TiTaNbMo5 in Immm | r2SCAN | density of states within about 0.4 eV of the Fermi level 0.787 states/eV per atom | energy of mixing from TiTa2Mo5 and TiNb2Mo5 in the I4/mmm structure 0.163 meV/atom
RuNi7 in Fm-3m, Mn substituting for Ru, 1 in 4 | r2SCAN+rVV10 | density of states within about 0.4 eV of the Fermi level 0.997 states/eV per atom | spin polarisation near the Fermi level -60.97 % | net spin moment of the cell 29.91 μB | largest spin moment on one atom 3.629 μB
In₅Rh₆La in Cmmm, no. 65, neutral v_Rh (13-fold site), cell size N_atoms = 36 | HISS | density of states within about 0.4 eV of the Fermi level 0.283 states/eV per atom
Mo₂WNb₂S₁₀ in Cm, no. 8 | r2SCAN+D3(BJ)-ATM | density of states within about 0.4 eV of the Fermi level 0.348 states/eV per atom
SnReMo₂S₈ in Cm, no. 8, vanadium at the molybdenum position, substituted fraction x = 1/4 | HSE06 | density of states within about 0.4 eV of the Fermi level 0.138 states/eV per atom
filled beta-manganese Co₂Mo₃N, neutral v_N, cell size N_atoms = 24 | PBEsol | density of states within about 0.4 eV of the Fermi level 1.045 states/eV per atom | spin polarisation near the Fermi level -25.32 % | net spin moment of the cell 6.824 μB | largest spin moment on one atom 1.019 μB
W₈Nb in I4/mmm, no. 139 | r2SCAN | density of states within about 0.4 eV of the Fermi level 0.380 states/eV per atom
Sc₄Sb₂PS in P2/m, no. 10, neutral Sc_Sb (site 1 of 2), cell size N_atoms = 32 | r2SCAN | density of states within about 0.4 eV of the Fermi level 0.528 states/eV per atom
Zn₂NbTi in P4/mmm, no. 123 | HSE06 | density of states within about 0.4 eV of the Fermi level 0.477 states/eV per atom
MoSi2-type PdTi₂, Pt_Pd, 20% Pt substitution | LDA | density of states within about 0.4 eV of the Fermi level 0.787 states/eV per atom
MgIr2In in Fm-3m | HSE06 | density of states within about 0.4 eV of the Fermi level 0.240 states/eV per atom
Nb₅Ge in Cmmm, no. 65, neutral v_Nb (site 2 of 3), cell size N_atoms = 24 | PBEsol | density of states within about 0.4 eV of the Fermi level 0.924 states/eV per atom
Ti2NbAl3 in Cmmm, neutral Ti vacancy, 36-atom cell | PBEsol | density of states within about 0.4 eV of the Fermi level 0.738 states/eV per atom
Sc3Hf5N8 in R-3m, neutral Hf-on-Sc antisite, 32-atom cell | r2SCAN+SOC | density of states within about 0.4 eV of the Fermi level 0.262 states/eV per atom
Bi₂AuY in P4/mmm, no. 123, Pb_Bi, substituted fraction x = 1/16 | HSE06 | density of states within about 0.4 eV of the Fermi level 0.414 states/eV per atom
Pb₁₆Ca₇Ba in Pm, no. 6 | HISS | density of states within about 0.4 eV of the Fermi level 0.324 states/eV per atom
Ir₃Ba₂O₉ in I23, no. 197, Rb_Ba, substituted fraction x = 1/4 | r2SCAN | density of states within about 0.4 eV of the Fermi level 0.532 states/eV per atom
AgUCsSe₃ in Cmcm, no. 63 | PBEsol | density of states within about 0.4 eV of the Fermi level 1.011 states/eV per atom | spin polarisation near the Fermi level 99.09 % | largest spin moment on one atom 1.932 μB
V₂KCl₆ in P-31m, no. 162 | LDA | density of states within about 0.4 eV of the Fermi level 0.669 states/eV per atom | spin polarisation near the Fermi level 100 % | largest spin moment on one atom 2.306 μB
Co₁₁Ir₃ in P-6m2, no. 187, Au_Ir (site 1 of 2), 16.7% Au substitution | r2SCAN | density of states within about 0.4 eV of the Fermi level 0.895 states/eV per atom | spin polarisation near the Fermi level -53.44 % | net spin moment of the cell 43.12 μB | largest spin moment on one atom 2.074 μB
Pt₆Ba₂GeAs in R-3m, no. 166 | rev-vdW-DF2 | density of states within about 0.4 eV of the Fermi level 0.406 states/eV per atom
AlLa₂Si in Pmc2₁, no. 26, As_Si, substituted fraction x = 1/8 | HSE06 | density of states within about 0.4 eV of the Fermi level 0.706 states/eV per atom
V₅Ti in C2/m, no. 12, Sc_Ti, substituted fraction x = 1/4 | PBEsol | density of states within about 0.4 eV of the Fermi level 1.555 states/eV per atom
TaNbW4Mo2 in P-4m2 | r2SCAN+SOC | density of states within about 0.4 eV of the Fermi level 0.413 states/eV per atom